{"compound": "InMe3 adsorbed on hydroxylated α-Al2O3(0001), with 15.3 bridging OH per nm²", "system": "molecularly adsorbed at 0.73 per nm²", "method": "RPA@PBEsol//r2SCAN+rVV10", "remark": "not checked against measurements", "E_ads (negative for stable adsorption) [eV]": -0.95}
{"compound": "gaseous SiCl3(OSiMe3)", "system": "name: trichloro(trimethylsiloxy)silane", "method": "PBE0-D3(BJ)//ωB97X-D3(BJ)", "remark": "not checked against measurements", "VIE [eV]": 10.22, "adiabatic ionization energy [eV]": 9.45, "EA_adiab [eV]": 0.43, "vertical detachment energy of the anion [eV]": 2.70}
{"compound": "(2×1)-reconstructed Si0.5Ge0.5(100) surface with each dimer atom capped by a single H", "system": "band of the rock of CH3 bonded to N (mixed with the antisymmetric deformation of CH3 bonded to N; the highest in wavenumber of 3 such; 3 modes per cell) at the reacting site after the step Si-H* + Hf(NMe2)4 → Si-Hf(NMe2)3* + HNMe2, slab model with a cell area of 1.2 nm²", "method": "rev-vdW-DF2", "remark": "one random arrangement of the alloy; the product may have lower forms", "intensity-weighted average harmonic wavenumber [cm⁻¹]": 1244}
{"compound": "bare TiN(100)", "system": "ordered monolayer of the phosphonic acid C6H7O3P (R-PO(OH)2 → RPO3H* + ½ H2, R = phenyl)", "method": "BEEF-vdW on rev-vdW-DF2 geometries", "remark": "not checked against measurements; a small difference, which magnifies errors", "energy change per molecule added on taking the packing density from 3.20 to 3.74 per nm² (negative if energy is released) [eV]": -3.0, "energy change per molecule added on taking the packing density from 3.74 to 4.48 per nm² (negative if energy is released) [eV]": -1.2}
{"compound": "free pair of neutral selenium and mercury atoms", "system": "lowest state found, positive when the dipole vector (− to +) points toward Hg", "method": "scalar-relativistic r2SCAN", "μ at 0.35 Å separation [D]": -3.82, "μ at 0.4 Å separation [D]": -4.06, "μ at 0.45 Å separation [D]": -1.31, "μ at 0.5 Å separation [D]": 2.85, "μ at 0.6 Å separation [D]": 2.47, "μ at 0.7 Å separation [D]": 1.15}
{"compound": "amorphous indium gallium oxide with an atomic In:Ga ratio of 1:2", "system": "O atom (neighbours Ga at 1.83 Å (which has 4 O), Ga at 1.86 Å (4 O), Ga at 1.94 Å (3 O); 3.0 Å from the defect) at an O vacancy (charge 0; the missing O was bonded to 1 In and 2 Ga; nearest metals Ga at 1.6 Å, Ga at 1.7 Å, In at 2.2 Å, In at 3.3 Å and Ga at 3.5 Å)", "method": "HSE06 on r2SCAN geometries", "remark": "such values missed their lab check; a learned potential made the glass", "C_Q (e²qQ/h) of ¹⁷O [MHz]": 6.18, "electric field gradient asymmetry parameter": 0.42}
{"compound": "bromellite (BeO)", "system": "interstitial Co (Co_i)", "method": "DFT-r2SCAN", "remark": "a lower state may be missing", "μ_Co in the PAW sphere at defect charge state q = +1 [Bohr magnetons]": 1.81, "μ_Co in the PAW sphere at defect charge state q = 0 [Bohr magnetons]": 0.93, "μ_Co in the PAW sphere at defect charge state q = -2 [Bohr magnetons]": 0.41}
{"compound": "Li2PtH2", "space_group": "Immm", "system": "r²SCAN geometry, a < b < c setting", "method": "HSE06 + Boltzmann transport with a constant mean free path", "remark": "not checked against measurements", "three-axis-averaged transverse orbital Δρ/ρ(0) at Bℓ = 100 T nm (ℓ the mean free path) [%]": 0.83, "three-axis-averaged transverse orbital Δρ/ρ(0) at Bℓ = 1000 T nm (ℓ the mean free path) [%]": 25, "longitudinal Lorentz-force magnetoresistance Δρ/ρ0 (three-axis mean, B × mean free path = 100 T nm) [%]": 0.77, "longitudinal Lorentz-force magnetoresistance Δρ/ρ0 (three-axis mean, B × mean free path = 1000 T nm) [%]": 23}
{"compound": "Y3Rh2Si3", "space_group": "Cmcm", "system": "r²SCAN geometry, a < b < c setting", "method": "r2SCAN + Boltzmann transport with a constant mean free path", "remark": "this method missed its lab check; the mean Hall coefficient's sign depends on the scattering that is assumed; the bands' parts of the mean Hall coefficient nearly cancel, so unequal scattering could change even its sign", "normal Hall coefficient at 295 K (low field along a, negative for n-type conduction) [×10⁻¹⁰ m³/C]": -6.09, "ordinary Hall effect (OHE) coefficient in a weak b-axis magnetic field at 295 K (negative for electrons) [×10⁻¹⁰ m³/C]": -2.42, "ordinary Hall coefficient R0 in the low-field limit (T = 295 K, H ∥ c, negative for electrons) [×10⁻¹⁰ m³/C]": 1.12, "direction-averaged initial slope dρ_H/dB of the ordinary Hall resistivity at 295 K (negative if electron-like) [×10⁻¹⁰ m³/C]": -2.46}
{"compound": "Zn(C2H5)Cl* → Zn(C2H5)* + Cl* on Ir(111)", "method": "r2SCAN+rVV10//rev-vdW-DF2", "remark": "the same calculation in rev-vdW-DF2 missed its lab check", "transition-state energy referenced to the vapour-phase reactant [eV]": -1.88}
{"compound": "W", "space_group": "Im-3m", "system": "migration of the I interstitial", "method": "r2SCAN + harmonic transition-state theory", "remark": "not checked against measurements; the small cell strains the interstitial, raising its energy; the small cell strains the saddle, raising its energy; most of the impurity would be trapped at vacancies, so a measured diffusivity would be lower", "log₁₀[D(100 °C)/(m² s⁻¹)]": -13.0, "log₁₀[D(400 °C)/(m² s⁻¹)]": -10.5, "log₁₀[D(800 °C)/(m² s⁻¹)]": -9.4, "activation energy for diffusion from the Arrhenius slope at 400 °C [eV]": 0.42, "log₁₀[D₀/(m² s⁻¹)] at 400 °C": -7.4}
{"compound": "amorphous SiO2 with 4.1 OH/nm²", "system": "reaction O-H* + WCl5 → O-WCl4* + HCl at a full inhibitor layer of acetic acid (bound by AcOH + OH* → C2H3O2* + H2O; 3.4 per nm²), less one molecule per cell,, supercell area 1.45 nm², p_gas = 10 Pa", "method": "transition-state theory on HSE06-D3(BJ)//r2SCAN+rVV10", "remark": "not checked against measurements; an unconfirmed saddle; one patch of a glass that a learned potential made; the slab has a lower form; with estimated vibrations", "Arrhenius activation energy for reaction from the adsorbed state (400 °C) [eV]": 1.30, "log10 k_fwd (k_fwd in s⁻¹, adsorbed reactant) at 400 °C": 3.5, "lg of the reactive collision probability at the surface at 400 °C": -4.9}
{"compound": "amorphous In-Ga-Zn oxide (In:Ga:Zn = 3:1:2)", "system": "O atom (bonded to 2 In and 2 Zn; 3.26 Å from the defect) at an O vacancy holding one H (charge -1; as H on metal; the missing O was bonded to 2 In and 1 Ga; nearest metals In at 2.0 Å, In at 2.3 Å, Ga at 2.4 Å, Ga at 3.0 Å and Zn at 3.5 Å)", "method": "HSE06 on r2SCAN geometries", "remark": "such values missed their lab check; a learned potential made the glass; metals trap two of the electrons, and in HSE06 such forms are almost never as stable as charge +1", "C_Q (e²qQ/h) of ¹⁷O [MHz]": -3.38}
{"compound": "electron ionization of gaseous WS with loss of a neutral sulfur atom to leave W⁺ + 2e⁻", "method": "r2SCAN-D4//ωB97X-D3(BJ)", "remark": "not checked against measurements; a ground state's spin is unsure", "thermochemical threshold at 0 K [eV]": 12.65}
{"compound": "coherently strained Ir on Al(100)", "method": "r2SCAN+rVV10", "biaxial misfit strain relative to the film's own fcc (100) plane (tensile positive) [%]": 4.1}
{"compound": "the gas-phase ion-pair formation e⁻ + SbHF → SbF⁺ + H⁻ + e⁻", "method": "r2SCAN-D4//ωB97X-D3(BJ)", "remark": "not checked against measurements", "thermochemical threshold at 0 K [eV]": 10.59}
{"compound": "transition state for diffusion of H into the stepped Mo(321) surface", "system": "H coverage 1.8 atoms/nm², between the most stable subsurface sites at depths of up to 2.15 Å and 2.15–4.3 Å", "method": "rev-vdW-DF2", "H height above the topmost atoms of the clean surface [Å]": -3.29, "H–Mo NN distance [Å]": 1.78, "partial charge on H from Bader analysis [e]": -0.46}
{"compound": "the product complex of the gas-phase ligand exchange PtCl2(CO)2 + Zn(C2H5)2 → Pt(C2H5)Cl(CO)2 + Zn(C2H5)Cl", "system": "singlet", "method": "ωB97X-D3(BJ)", "Pt–Cl distance (bond broken in the reaction) [Å]": 3.21, "Mayer bond index of the Pt-Cl bond that the reaction cleaves": 0.10, "Zn–C distance (bond broken in the reaction) [Å]": 3.95, "Mayer bond index of the Zn-C bond that the reaction cleaves": 0.00, "r(Pt–C) for the bond made in the reaction [Å]": 2.08, "Mayer bond order of the Pt–C bond formed in the reaction": 0.85}
{"compound": "C vacancy near the interface of SiO2 on 4H-SiC(11-20)", "system": "on the 4H-SiC side, 2.2 Å from interface 2, site with 4 Si nearest neighbors", "method": "DFT-r2SCAN", "remark": "one site in one model; one charge is only metastable; the defect moves or rebonds away from this site; the same calculation in HSE06 missed its lab check", "position of the 0/-2 charge transition level relative to the valence-band maximum of 4H-SiC [eV]": 2.86}
{"compound": "bare a-InGaZnO4", "system": "Cl atom (bonded to Hf, and to In of the surface) of intact adsorbed HfCl4, adsorbate coverage of 0.86 per nm²", "method": "r2SCAN+rVV10", "remark": "one small patch, and a learned potential made the glass", "Cl-Hf bond distance [Å]": 2.59, "adsorbate–substrate bond distance d(Cl–In) [Å]": 2.58, "z − z(top heavy atom of the adsorbate-free surface) [Å]": 0.5}
{"compound": "tetragonal (P42/nmc) phase of HfO2 doped with Mg on 9.38% of cation sites, with 4.69% of the O sites vacant for charge compensation", "system": "relaxed lattice parameters and positions (zero stress), one Hf29Mg3O61 SQS, no configurational averaging", "method": "DFT-PBEsol", "remark": "not checked against measurements; the tetragonal cell is distorted, and is tetragonal only on average; nearer to cubic than to tetragonal", "smallest pseudocubic lattice constant [Å]": 5.063, "intermediate axis length of the pseudocubic unit cell [Å]": 5.069, "longest edge of the pseudocubic cell [Å]": 5.082}
{"compound": "Pd2In3", "space_group": "P-3m1", "system": "(10-10) single crystal, in-plane transport perpendicular to [-12-10], fully diffuse surface scattering (p = 0)", "method": "r2SCAN + a Boltzmann size-effect model", "remark": "not checked against measurements; its bulk resistivity comes from a calculation that missed its lab check", "thin-film resistivity at 295 K and 5 nm thickness [μΩ-cm]": 24.4, "thin-film resistivity at 295 K and 10 nm thickness [μΩ-cm]": 18.9, "thin-film resistivity at 295 K and 20 nm thickness [μΩ-cm]": 15.5}
{"compound": "gadolinium-doped HfO2 in the polar Pca2_1 phase, Gd on 6.25% of cation sites with compensating V_O on 1.56% of O sites", "system": "(111) film, -1% biaxial strain, one Hf30Gd2O63 SQS", "method": "r2SCAN+rVV10", "average Bader charge of Gd [e]": 2.19, "average Bader charge of Hf [e]": 2.72, "average Bader charge of O [e]": -1.37}
{"compound": "monoclinic HfO2(-111) hydroxylated to 2.3 bridged and 2.3 terminal OH groups/nm²", "system": "C atom (in C2H7N, which has no bond to the surface; bonded to 3 H and N; one of 2 alike) of reacted Hf(NMe2)4 (split into C6H18HfN3 (on Hf and O) and C2H7N (with H from the slab, with no bond to the surface)), adsorbate coverage of 0.76 per nm²", "method": "r2SCAN on r2SCAN+rVV10 geometries", "remark": "other products may be lower", "ground-state q_Bader(C) [e]": 0.36, "Bader charge of C with the core hole (hole charge included) [e]": -0.76, "screening electrons gained by the adsorbate with the core hole (Bader count, which overstates charge transfer)": 0.09, "spread of initial-state C 1s binding-energy shifts over like sites (maximum minus minimum) [eV]": 0.26}